DFT results

r2SCAN gives monoclinic Sc2InGaO6 (space group Cm) (under uniaxial strain of -1.5% in the [010] direction) a hole eff. mass (directional harmonic avg.) of 2.401 m_e.
LDA gives spinel Y2CdS4 (pressure: 0.5 GPa) a hole eff. mass (directional harmonic avg.) of 0.449 m_e.
PBEsol predicts that Ga2AsP (space group Cm) (+2% uniaxial strain along [001], other dimensions held) has a hole eff. mass (directional harmonic avg.) of 0.156 m_e, a total energy per atom referenced to zero strain of 4.159 meV atom⁻¹ and a σ (uniaxial, tension positive) of 3.240 GPa.
r2SCAN gives rock salt RbH a hole eff. mass (directional harmonic avg.) of 0.928 m_e.
PBE+D3 predicts that monoclinic CuC5N3H4S (space group P2_1) (pressure: 2 GPa) (remark: doubtful) has a hole eff. mass (directional harmonic avg.) of 1.475 m_e.
PBEsol predicts that ScLuAl2S6 (space group P21/c) has a hole eff. mass (directional harmonic avg.) of 0.560 m_e.
PBE predicts that tetragonal Cs2SnGeBr6 (space group P4/m) (+0.8% equibiaxial strain in (100)) (remark: doubtful: the gap is so narrow that the bands may be inverted) has a hole eff. mass (directional harmonic avg.) of 0.042 m_e.
r2SCAN gives tetragonal PbTi2SnO6 (space group P4mm) (-1.5% equibiaxial strain in (110)) a hole eff. mass (directional harmonic avg.) of 0.491 m_e, a total energy per atom referenced to zero strain of 2.944 meV atom⁻¹ and an average in-plane normal stress (+ tensile, − compressive) of -2.152 GPa.
vdW-DF2 gives orthorhombic SiGe (space group Imm2) a hole eff. mass (directional harmonic avg.) of 0.144 m_e.
PBEsol gives a free-standing 2D crystal of HfSe2 a hole eff. mass (directional harmonic avg.) of 0.165 m_e.
PBE gives Zn2GaAl3O8 (space group Cm) (-1% uniaxial strain along [001]) (remark: doubtful) a hole eff. mass (directional harmonic avg.) of 1.501 m_e.
PBEsol+D3 gives trigonal GaAl2PAs2 (space group P3m1) (under uniaxial strain of +1.5% in the [0001] direction) a hole eff. mass (directional harmonic avg.) of 0.191 m_e, a total energy per atom referenced to zero strain of 2.047 meV atom⁻¹ and a σ (uniaxial, tension positive) of 2.025 GPa.
GLLB-SC gives rhombohedral NaBiHf2O6 (space group R3) (pressure: 4 GPa) (remark: doubtful) a hole eff. mass (directional harmonic avg.) of 2.452 m_e.
PBE gives monoclinic BaSrTi2O6 (space group Pm) (under biaxial strain of +2.4% in the (100) plane, other dimensions fixed) a hole eff. mass (directional harmonic avg.) of 1.281 m_e.
PBE+D3(BJ) gives rhombohedral Al2TeSe (space group R3m) a hole eff. mass (directional harmonic avg.) of 0.328 m_e, a Voigt–Reuss–Hill shear modulus of 17.06 GPa, a Hill Young's modulus E_H of 42.58 GPa, an elastic modulus C11 of 80.80 GPa and an elastic modulus C12 of 20.87 GPa.
rev-vdW-DF2 gives trigonal GeBi2Sb2Te7 (space group P3m1) (remark: doubtful: the gap is so narrow that the bands may be inverted) a hole eff. mass (directional harmonic avg.) of 0.060 m_e.
PBE+U predicts that hexagonal Li8SnO6 (space group P6_3cm) has a hole eff. mass (directional harmonic avg.) of 2.017 m_e.
PBE gives zinc-blende InP (space group F-43m) a hole eff. mass (directional harmonic avg.) of 0.090 m_e. As measured, it has a hole mass of 0.6 m_e (298 K, density-of-states).
rSCAN predicts that tetragonal Ag4FCl3 (space group P4/mmm) (+1% equibiaxial strain in (110)) has a hole eff. mass (directional harmonic avg.) of 0.679 m_e.
r2SCAN+D3(BJ) predicts that tetragonal Au5HCl4 (space group I4/mmm) (remark: doubtful: the gap is so narrow that the bands may be inverted) has a hole eff. mass (directional harmonic avg.) of 0.611 m_e.
PBE+D3 predicts that tetragonal MgSnZn2O4 (space group P-42m) (+1.6% strain along [001], no Poisson relaxation) (remark: doubtful) has a hole eff. mass (directional harmonic avg.) of 1.709 m_e.
PBE gives a sheet of MoSSe (+0.8% uniaxial strain in its plane, at right angles to a shortest lattice vector) (remark: doubtful) a hole eff. mass (directional harmonic avg.) of 4.157 m_e.
PBEsol predicts that hexagonal AgY3S3TeSe (space group P-6) has a hole eff. mass (directional harmonic avg.) of 0.779 m_e.
LDA predicts that hexagonal Zn3CdTe4 (space group P6_3mc) has a hole eff. mass (directional harmonic avg.) of 0.200 m_e.